DFT results

K$_5$AgPb$_3$I$_{12}$ (Pm)
functional: DFT (r2SCAN)
G: 4 GPa
E-modulus: 9 GPa

Ru2PoTe3 (R-3)
functional: r2SCAN+rVV10
G: 81 GPa
E-modulus: 199 GPa